{"formula": "antiferrodistortive STO", "case": "oxygen–strontium divacancy, charge +1, spin 1/2, on the O site with 4 Sr and 2 Ti at a mean 2.49 Å, about C1 symmetry, nucleus: O with 2 Ti at 1.87 to 1.94 Å and 3 Sr at 2.77 to 2.84 Å, 2.68 Å from the atom with the most spin", "xc": "HSE06 hybrid DFT", "remark": "this charge is never the stable one; some of the distortion may be the host's own", "¹⁷O hyperfine coupling (Axx + Ayy + Azz)/3 [MHz]": -1.61, "electron–nuclear dipolar coupling constant T for ¹⁷O (A∥ = A_iso + 2T) [MHz]": -2.35, "electric quadrupole interaction constant eQV_zz/h of O-17 [MHz]": -0.95, "nuclear quadrupole coupling asymmetry η": 0.77, "site spin magnetisation (Voronoi-cell integration) [electrons]": 0.010, "Np↑ − Np↓ in the atom's PAW sphere [electrons]": 0.011}
{"formula": "tetragonal (P42/nmc) Hf0.5Zr0.5O2 doped with 9.38 at.% Si (cation basis)", "case": "stress-free, one quasi-random Zr15Hf14Si3O64 cell", "xc": "DFT (PBEsol)", "remark": "the same calculation in r2SCAN+rVV10 missed its lab check; the tetragonal cell is distorted, and is tetragonal only on average; the cell is held, and may deform if free", "mean strain-clamped static permittivity, electronic plus ionic": 50.6, "lowest eigenvalue of the clamped static dielectric tensor": 19.7, "second-largest principal static permittivity at constant strain": 43.5, "ε_max^S (static, largest principal value)": 88.7}
{"formula": "clean (0001) surface of ruthenium", "case": "reaction Hf(OtBu)4 → Hf(OtBu)3* + OtBu* (Hf(OtBu)4 = tetrakis(tert-butoxo)hafnium) at a full inhibitor layer of 3-hexyne (bound by hexyne → C6H9* + ½ H2; 3.2 per nm²), 1.57 nm² cell, gas at 10 Pa", "xc": "transition-state theory on rev-vdW-DF2//r2SCAN+rVV10", "remark": "not checked against measurements; from a constrained structure, not a true saddle; the inhibitors move aside, over an unknown barrier; with estimated vibrations", "base-10 logarithm of the unimolecular rate constant from the adsorbed state in s⁻¹ at 250 °C": -40.9}
{"formula": "*CH2CH → *CH2C + *H on Mo5Si3(110) (Si-terminated)", "xc": "rev-vdW-DF2", "remark": "not checked against measurements", "reaction energy E_rxn, non-interacting separate adsorbates [eV]": -0.21}
{"formula": "quartz (silicon dioxide)", "sg": "#154", "case": "Pt atom occupying a Si lattice site, charge 0, spin 1, about C2 symmetry, nucleus: Si with 4 O at 1.60 to 1.62 Å, 3.3 Å from the atom with the most spin, mean of 2 alike", "xc": "HSE06 hybrid DFT", "remark": "the isotropic part lacks core polarization", "A_iso(²⁹Si) [MHz]": 3.64, "²⁹Si dipolar hyperfine coupling T (A∥ = a_iso + 2T) [MHz]": -0.47}
{"formula": "the gas-phase dissociation InHBr⁺ → InBr⁺ + H", "xc": "ωB97M-V//ωB97X-D3(BJ)", "remark": "not checked against measurements", "0 K dissociation energy [eV]": 2.82}
{"formula": "gas-phase abstraction Ir(MeCp)(cod) + CH3 → Ir(cyclo[CH2CH2CHCHCH2CHCHCH])(MeCp) + CH4", "case": "cod: 1,5-cyclooctadiene", "xc": "transition-state theory with Eckart tunneling on r2SCAN-D4//ωB97X-D3(BJ)", "remark": "not checked against measurements", "log10(k∞/cm³ molecule⁻¹ s⁻¹) at 100 °C": -15.4, "log10(k∞/cm³ molecule⁻¹ s⁻¹) at 200 °C": -15.0, "log10(k∞/cm³ molecule⁻¹ s⁻¹) at 300 °C": -14.7, "log10(k∞/cm³ molecule⁻¹ s⁻¹) at 400 °C": -14.4}
{"formula": "amorphous InGaZnO4 (quenching rate = 3 K/ps) with one O atom replaced by N", "case": "at an O site originally bonded to Ga at 1.87 Å, Zn at 2.06 Å, In at 2.12 Å", "xc": "HSE06 hybrid DFT", "remark": "a learned potential made the glass; not checked against measurements, and a related check on crystals missed; one site in one model", "reaction energy for filling the oxygen vacancy with ½N2 (charge state 0 → -1, Fermi level at the CBM, negative if favorable) [eV]": -0.10, "reaction energy for filling the oxygen vacancy with ½N2 (charge state +2 → -1, Fermi level at the CBM, negative if favorable) [eV]": -0.28}
{"formula": "selenium–bismuth neutral-atom pair in isolation", "case": "lowest electronic state found", "xc": "scalar-relativistic r2SCAN", "E(next) − E(lowest) for the electron configurations found at R = 0.9 Å [eV]": 0.84}
{"formula": "MoBe12", "sg": "I4/mmm", "case": "r2SCAN structure", "xc": "LAK", "ρ₀λ product along a (constant mean free path approximation) [×10⁻¹⁶ Ω m²]": 26.8, "product of bulk resistivity and electron mean free path for current along c, with constant mean free path [×10⁻¹⁶ Ω m²]": 16.6, "ρ×λ figure of merit (constant mean free path, from the isotropic average of the conductivity tensor) [×10⁻¹⁶ Ω m²]": 22.2}
{"formula": "a-GaZnO (Ga:Zn = 1:2)", "case": "O atom (bonded to 4 Zn; 2.43 Å from the defect) at interstitial H (charge +1; as a hydroxyl; nearest metals Zn at 2.3 Å, Zn at 2.4 Å, Ga at 2.5 Å, Zn at 2.5 Å and Zn at 2.6 Å)", "xc": "HSE06 on r2SCAN geometries", "remark": "such values missed their lab check; a learned potential made the glass", "nuclear quadrupole coupling constant C_Q of ¹⁷O [MHz]": 2.66}
{"formula": "heavily Si-doped GaN (P6₃mc) at a doping level of 6.1×10²⁰ cm⁻³ (1.39% of N replaced)", "case": "periodic array of neutral dopants, at the undoped r2SCAN lattice, no spin-orbit coupling", "xc": "r2SCAN meta-GGA", "remark": "not checked against measurements; one dopant per cell can't show mixed charge states", "host-band free-carrier density normalised to the dopant density": 0.00}
{"formula": "Al/Sc-terminated Al3Sc(111) with H at the transition state for inward diffusion", "case": "the most weakly bound atom of an adsorbed layer of 10.3 H atoms/nm² (9 per cell), with the others left on the surface, between its most stable site on the surface and that up to 2.15 Å deep", "xc": "rev-vdW-DF2", "remark": "the saddle leads to a state with another adatom moved", "maximum host-atom displacement induced by all H atoms in the cell [angstrom]": 0.32, "substrate deformation energy per supercell caused by all its H atoms [eV]": 0.86}
{"formula": "amorphous In-Ga-Zn oxide (In:Ga:Zn = 5:1:6)", "case": "O atom (bonded to 3 In and 1 Zn; 3.21 Å from the defect) at interstitial H (charge +1; as a hydroxyl; nearest metals Zn at 2.5 Å, In at 2.5 Å, Ga at 2.6 Å, Zn at 2.7 Å and Zn at 3.0 Å)", "xc": "r2SCAN meta-GGA", "remark": "such values missed their lab check; a learned potential made the glass; includes a lasting rearrangement of the glass", "nuclear quadrupole coupling constant C_Q of ¹⁷O [MHz]": -0.80, "asymmetry parameter of the nuclear quadrupole interaction": 0.60}
{"formula": "vacuum-separated HfO2 (001) slab containing 6 cation planes and constructed from the non-centrosymmetric orthorhombic structure (space group Pca2_1)", "case": "polar axis c, with 4 H2O taken up on each face and 1 × (H⁺ taken off on the positive face and H⁺ added on the negative face) per 26 Å² cell", "xc": "PBEsol on r2SCAN+rVV10 geometries", "remark": "not checked against measurements", "E_surf (mean of both faces, relative to the crystal and free H2O at 0 K) [J/m^2]": -1.13, "energy above the monoclinic bulk (space group P21/c), with H2O referenced to the free molecule at 0 K [meV per cation]": -248.5, "relative energy of the parent bulk polymorph, referenced to bulk monoclinic P21/c [meV per cation]": 60.0}
{"formula": "pristine (110) facet of W", "case": "ordered monolayer of the carboxylic acid C19H38O2 (R-COOH → RCOO* + ½ H2, R = octadecyl), 3.54 molecules per nm², 1 per cell", "xc": "optB88-vdW on rev-vdW-DF2 geometries", "remark": "not checked against measurements; a carboxylate has bent over, and binds through its carbon too", "grafting energy per molecule from the vapour onto the ungrafted surface (favourable when negative) [eV]": -4.42}
{"formula": "AlN(10-10) with adsorbed OH (one per top Al) and H (one per top N)", "case": "reaction O-H* + SiMe3(NMe2) → O-SiMe3* + HNMe2 (first ligand exchange), 0.93 nm² cell", "xc": "ωB97M-V//r2SCAN+rVV10", "remark": "r2SCAN+rVV10 missed its lab check on barriers", "activation energy with respect to the adsorbed reactant [eV]": 0.96, "transition state energy with respect to the isolated reactants [eV]": 0.20, "barrier for the back reaction of the adsorbed products [eV]": 1.48, "overall energy barrier including desorption (largest rise from any state to a later one) [eV]": 0.96}
{"formula": "corundum-type gallium(III) oxide", "case": "Zr atom occupying a Ga lattice site, charge +1, no free-carrier scattering, 1e20 defects/cm³, averaged over directions", "xc": "PBEsol (partly with r2SCAN force constants) + T-matrix and Boltzmann transport", "remark": "the same calculation in r2SCAN missed its lab check on dopants that give free carriers; the defect's scattering is probably a little low", "lattice contribution to the thermal conductivity at 200 K [W/(m·K)]": 23.0, "lattice contribution to the thermal conductivity at 400 K [W/(m·K)]": 10.3, "lattice contribution to the thermal conductivity at 600 K [W/(m·K)]": 6.81}
{"formula": "initially clean bixbyite Y2O3(111) after adsorption of 0.5 HCl/nm²", "case": "1.94 nm² cell", "xc": "r2SCAN+rVV10", "number of broken back bonds per cell": 0.0}
{"formula": "bare TiN(100)", "case": "C atom (bonded to 2 O and C) of intact adsorbed EtCOOH, coverage 0.86 per nm²", "xc": "r2SCAN+rVV10", "remark": "at best metastable, as a reacted form is lower", "min. C-O bond distance [angstrom]": 1.23, "largest bond length d(C–O) [angstrom]": 1.31, "C–C bond length [angstrom]": 1.50, "height h above the top non-H atom of the adsorbate-free slab [angstrom]": 3.0}
{"formula": "amorphous In-Ga-Zn oxide (In:Ga:Zn = 2:1:1)", "case": "O atom (bonded to 3 In and 1 Zn at 2.05 to 2.23 Å), defect-free, quenched sample 7", "xc": "r2SCAN meta-GGA", "remark": "such values missed their lab check; a learned potential made the glass", "nuclear quadrupole coupling constant C_Q of ¹⁷O [MHz]": 2.98, "asymmetry parameter of the nuclear quadrupole interaction": 0.61}
{"formula": "cubic boron nitride", "case": "H in an interstitial position, charge +1", "xc": "DFT (PBEsol)", "remark": "from a small supercell, whose images affect the defect strongly; rough, as an atom is too loosely held to be harmonic", "H–N stretching force constant for the nearest N atom [eV/Å²]": 29.9, "H–B stretching force constant for the nearest B atom [eV/Å²]": 7.3, "bond-stretching force constant between hydrogen and its 2nd closest nitrogen atom [eV/Å²]": 1.8, "bond-stretching force constant between hydrogen and each of its 2nd to 3rd closest boron atoms [eV/Å²]": 4.0}
{"formula": "beta-silicon nitride", "sg": "#176", "case": "C atom occupying a N lattice site, on the N site with 3 Si neighbours at a mean 1.73 Å, net spin 1 μB at charge 0 and 0 μB at charge -1, in a metastable form at charge -1", "xc": "HSE06 hybrid DFT", "acceptor ionization energy (0/-) [eV]": 2.47, "(0/-) acceptor level below the conduction band [eV]": 3.30}
{"formula": "reaction of adsorbed SiH4 with adsorbed F to give adsorbed SiH3 and adsorbed HF on Mo(110) pre-covered with 10.7 F atoms per nm²", "case": "1.12 nm² cell", "xc": "r2SCAN+rVV10//rev-vdW-DF2", "remark": "the same calculation in rev-vdW-DF2 missed its lab check on clean surfaces' barriers; the layer rearranges into a higher form than its reference, and a lower one may exist; an adsorbed state may be short-lived; it may split as it lands; the layer has a lower arrangement that the search missed; the barrier may be too high, as the path starts above the reactants' lowest state; only an estimate, as no saddle converged", "barrier height from the separately adsorbed reactants [eV]": 1.93}
{"formula": "bare (-111) surface of the monoclinic polymorph of ZrO2", "case": "ordered monolayer of the thiol C8H18S (R-SH → RS* + H*, R = octyl, H* on a surface anion)", "xc": "rev-vdW-DF2", "remark": "this kind of calculation missed its lab check; at one density or more, protons moved, so the layer isn't quite the equation's product", "coverage Γ with the lowest energy per adsorbed molecule (2.25 or 4.51) [molecules/nm²]": 2.25}
{"formula": "F on O's site in amorphous Ga-Zn oxide (Ga:Zn = 2:1)", "case": "charge +1, as a fluoride ion, with F bonded to Ga at 1.95 Å, Ga at 2.02 Å, Ga at 2.18 Å", "xc": "r2SCAN meta-GGA", "remark": "a learned potential made the glass", "wavenumber of the highest harmonic normal mode of the defect in a frozen host [cm-1]": 434, "net atomic charge of that F from Bader analysis [e]": -0.79}
{"formula": "WO3 (tungsten(VI) oxide)", "sg": "#14", "case": "Ru atom occupying a W lattice site", "xc": "DD-RSH-CAM", "Ru–O nearest-neighbour bond length for charge +2 [angstrom]": 1.65, "distance of the Ru atom from the lattice site, charge +2 [angstrom]": 0.13, "Ru–O nearest-neighbour bond length for charge +1 [angstrom]": 1.73, "distance of the Ru atom from the lattice site, charge +1 [angstrom]": 0.19, "Ru–O nearest-neighbour bond length for charge 0 [angstrom]": 1.76, "distance of the Ru atom from the lattice site, charge 0 [angstrom]": 0.22}
{"formula": "one Cu atom on free-standing monolayer 1H-MoSe2 with a vacancy of one Mo and all its six Se neighbours", "xc": "RPBE on r2SCAN+rVV10 geometries", "remark": "the same calculation in r2SCAN+rVV10 missed its lab check; the empty opening is metastable", "binding energy at the most stable site, relative to the free atom (positive = bound) [eV]": 3.75, "relative energy of the deepest site (zero: adatom on pristine sheet) [eV]": -3.08}
{"formula": "ZrO2:Ce (Pca2₁, Ce on 25% of cation sites)", "case": "stress-free, one quasi-random Zr24Ce8O64 cell, single domain, axis 1 the long one and 3 along the polarization as counted from fluorite", "xc": "DFT (PBEsol)", "remark": "not checked against measurements; the polar phase is strongly distorted", "stiffness tensor element c11 [GPa]": 282, "stiffness tensor element c22 [GPa]": 377, "stiffness tensor element c33 [GPa]": 383, "stiffness tensor element c23 [GPa]": 144, "stiffness tensor element c13 [GPa]": 113, "stiffness tensor element c12 [GPa]": 120}
{"formula": "H⁺ elimination from AlH(NiPr2)⁺ in vacuum to yield Al(NiPr2)", "xc": "ωB97M-V//ωB97X-D3(BJ)", "remark": "not checked against measurements", "0 K dissociation energy [eV]": 9.36}
{"formula": "(110)-oriented CuCl surface", "case": "ligand transfer Cl* + Hacac → acac* + HCl, which hands acac to a top Cu atom (originally bonded to 3 Cl), 1.60 nm² cell", "xc": "HSE06-D3(BJ)//r2SCAN+rVV10", "remark": "not checked against measurements; the product has a lower form; the whole slab distorted, so it may not be the real surface", "ΔE_rxn (separated reactants → separated products) [eV]": 1.66, "product desorption energy [eV]": 0.42}
{"formula": "gas-phase reaction GaH2(nPr) → GaH2 + nPr", "xc": "CCSD(T)//PBE0-D3(BJ)", "remark": "not checked against measurements", "bond dissociation enthalpy (BDE) at 298 K [kJ mol⁻¹]": 305.3}